DFT results

## Mg3Au2Zn2 (Cmmm)
r2SCAN results
R(450 nm): 74 %
R(550 nm): 80 %
R(633 nm): 82 %
R(650 nm): 82 %

## trigonal Cs3Mo2O8Rb (P-3m1)
r2SCAN results
formation enthalpy: -2.29 eV per atom

## tetragonal BaFMgSb (P4/nmm)
r2SCAN+rVV10 shifted to the HSE06 gap results
refractive index at 589 nm (E ⊥ c): 3.00
RI at 589 nm (along c): 2.82

## tetragonal Ni2RuV (P4/mmm)
r2SCAN results
imaginary part of the interband dielectric function at 3 eV: 28
imaginary part of the interband dielectric function at 5 eV: 6.6

## tetragonal Ac2Se4Sr (I-42d)
r2SCAN+rVV10 results
avg. Bader charge (Sr): 1.51 e
avg. Bader charge (Ac): 1.99 e
avg. Bader charge (Se): -1.37 e

## trigonal InTe2Ti (P-3m1)
r2SCAN+rVV10 results
logarithmic derivative of the magnetic moment with respect to volume: 1.95
bulk modulus under hydrostatic loading: 39.4 GPa

## monoclinic Cl4F2GeRb2 (C2/m)
r2SCAN+rVV10 shifted to the HSE06 gap results
RI at 589 nm (almost normal to the bc plane): 1.60
refractive index n for 589 nm light polarised at 7° to the c axis: 1.68
refractive index along the b axis at 589 nm: 1.68

## orthorhombic AuYZn2 (Cmcm)
r2SCAN results
plasma frequency ωp: 4.67 eV
root-mean-square Fermi velocity: 5.15 ×10⁵ m/s
ρ0λ product: 12.7 ×10⁻¹⁶ Ω m²
ħω_p,min: 4.34 eV
largest intraband plasma frequency: 5.11 eV
resistivity scaling figure of merit ρλ for the best axis: 11.2 ×10⁻¹⁶ Ω m²

## monoclinic Cl5Sb (P2_1/c)
r2SCAN+rVV10 results
formation enthalpy: -0.91 eV per atom

## Tl3LaNp2Te6 (C2/m)
r2SCAN+rVV10 results
occupation n_6s per Tl atom: 1.9
normalized first moment of the occupied Tl 6s projected density of states about the VBM: -5.02 eV
occupation n_6p per Tl atom: 1.0
occupation n_5d per La atom: 1.9
occupation n_4f per La atom: 0.2
normalized first moment of the occupied La 4f projected density of states about the VBM: -1.57 eV

## rhombohedral CsF8K3Rb4 (R-3m)
r2SCAN results
n-type DOS effective mass: 0.50 mₑ
effective conduction band density of states (300 K): 8.8e+18 cm⁻³
energy of the next conduction band above the lowest one: 0.99 eV
hole mass: 3.0 mₑ
density of states effective mass of holes: 17 mₑ
VB effective density of states at 300 K: 1.8e+21 cm⁻³

## NiPt3 (Pmmm)
r2SCAN results
average Bader volume of Ni: 10.1 Å³
average Bader volume of Pt: 15.7 Å³

## trigonal AsCl6CsMg (P312)
r2SCAN+rVV10 shifted to the HSE06 gap results
n∞: 1.83
high-frequency relative permittivity: 3.36
n at 589 nm: 1.89
birefringence in the long-wavelength limit: 0.016
birefringence at a wavelength of 589 nm: 0.021
V-number: 19

## Hf2MoRu5B2 (P4/mbm), 99Ru Mössbauer spectrum
r2SCAN results
average isomer shift relative to Ru metal: -0.11 mm/s

## cubic CrO3Pb (Pm-3m)
r2SCAN+U results
6s-projected local density of states at the Fermi level per eV per lead atom: 0.021
6p-projected local density of states at the Fermi level per eV per lead atom: 0.13
3d-projected local density of states at the Fermi level per eV per chromium atom: 1.22
2p-projected local density of states at the Fermi level per eV per oxygen atom: 0.38

## monoclinic MgNa2Te6Zr2 (C2/m)
r2SCAN+rVV10 results
occupation n_4d per Zr atom: 2.7
occupation n_5s per Te atom: 1.8
normalized first moment of the occupied Te 5s projected density of states about the VBM: -10.82 eV
occupation n_5p per Te atom: 4.8
normalized first moment of the occupied Te 5p projected density of states about the VBM: -2.37 eV

## Tl2BaPuCl8 (P2/m)
r2SCAN+rVV10 results
site-resolved magnetic moment (Pu): 4.02 μ_B

## monoclinic Ag2AsNi2O6 (C2/m)
r2SCAN+U results
formation enthalpy: -1.00 eV per atom

## orthorhombic CaIn6Sn5 (Immm)
r2SCAN results
hyperbolic bandwidth: 0.00 eV
mean ε2 over 800–2500 nm (interband only, no Drude term): 88

## FeSbO4 (I-4m2)
r2SCAN+U results
formation enthalpy: -1.65 eV per atom

## monoclinic PtRhZn4 (C2/m)
r2SCAN results
hyperbolic bandwidth: 0.00 eV
mean ε2 over 800–2500 nm (interband only, no Drude term): 19

## monoclinic VPO4·H2O (C2/c)
r2SCAN+U results
n-type DOS effective mass: 7.3 mₑ
effective conduction band density of states (300 K): 4.9e+20 cm⁻³
energy of the next same-spin conduction band above the lowest conduction band: 0.00 eV
absolute energy difference between the majority- and minority-spin conduction band edges: 1.30 eV
hole mass: 14 mₑ
density of states effective mass of holes: 12 mₑ

## tetragonal AlHf5Zn4 (P4/mmm)
r2SCAN results
electric field gradient Vzz at Al: -1.56 ×10²¹ V/m²
asymmetry parameter η of the Al EFG tensor: 0.00
Al NQCC (absolute value): 5.52 MHz
highest Al NQR frequency: 1.66 MHz

## orthorhombic Ga3MgSc (Cmcm)
r2SCAN results
imaginary part of the interband dielectric function at 3 eV: 22
imaginary part of the interband dielectric function at 5 eV: 6.7

## monoclinic Br6CoTl4 (Cc)
r2SCAN+U+rVV10 results
minimum cobalt–bromine bond distance d_min: 2.38 angstrom
minimum thallium–bromine bond distance d_min: 3.10 angstrom

## orthorhombic GePt4Sc2Si (Amm2)
r2SCAN results
cell volume per atom: 16.2 Å³ per atom

## tetragonal Al5HfPd2 (I4/mmm)
r2SCAN results
bare Drude plasma energy: 3.98 eV
smallest principal Drude plasma energy ħω_p: 2.86 eV
energy of the lowest plasmon mode: 17.11 eV
solar absorptance of an opaque sample: 43 %
fraction of daylight transmitted by a 10-nm-thick film: 17 %
hyperbolic bandwidth: 0.00 eV

## orthorhombic AsCuPtSe2 (Cmc2_1)
HSE06 results
calculated bandgap: 0.00 eV

## rhombohedral In2S5Zn2 (R3m)
r2SCAN+rVV10 results
C11: 108 GPa
C12: 48.9 GPa
C13: 39.7 GPa
C33: 94.5 GPa
C44: 17.2 GPa
C14: 0.3 GPa

## monoclinic Br3H2K3 (C2/m)
r2SCAN+rVV10 results
electron effective mass me* along the b direction: 0.49 mₑ
effective mass of electrons at an angle of 12° to the crystallographic a axis: 0.53 mₑ
conduction-band effective mass at 12° from the normal to the (001) plane: 1.8 mₑ

## La2PtAu (Pmc21)
r2SCAN results
occupation n_5d per La atom: 2.2
normalized first moment of the occupied La 5d projected density of states about EF: -2.41 eV
occupation n_4f per La atom: 0.2
normalized first moment of the occupied La 4f projected density of states about EF: -2.43 eV
occupation n_5d per Pt atom: 9.0
normalized first moment of the occupied Pt 5d projected density of states about EF: -3.22 eV

## monoclinic F2H5N2Sc (P2_1/c)
r2SCAN+rVV10 results
minimum nitrogen–hydrogen bond distance d_min: 1.02 angstrom
minimum hydrogen–fluorine bond distance d_min: 1.94 angstrom
minimum scandium–fluorine bond distance d_min: 1.96 angstrom